Simulation summary

Formula & System & Functional & Remark & A_iso(¹¹⁵In) [MHz] & Axial hyperfine parameter b for indium-115 (with A∥ = a + 2b) [MHz] \\
\hline
bixbyite In₂O₃ & Ru atom occupying an In lattice site (RuIn), charge +1, spin 1, on the In site with 6 O at a mean 2.18 Å, about Ci symmetry, nucleus: In with 6 O at 2.11 to 2.22 Å, 3.83 Å from the atom with the most spin, mean of 2 alike & r2SCAN on HSE06 geometries & the isotropic part lacks core polarization & 17.6 & 1.30 \\